[DFT (r2SCAN)] tetragonal AgLa5 (space group P4/mmm, tetragonal), under biaxial strain of +2% in the (110) plane: softest optical mode frequency at q = 0 (negative if unstable) = 36.41 cm^-1